Simulation summary

GFN1-xTB (tight binding) predicts that SnSi4Ge5 (R3m) (+2% biaxial strain in the (0001) plane) has a total energy per atom referenced to zero strain of 7.826 meV per atom and a direction-averaged in-plane stress σip (positive for tension) of 2.556 GPa.